First-principles data

compound & symmetry & system & functional & max. atomic spin moment m$_s$ [Bohr magnetons] \\
\hline
Sr$_2$IrNiO$_6$ & I4/m & (1 0 0) face, 5.5 Å film & HSE06 hybrid DFT & 1.367 \\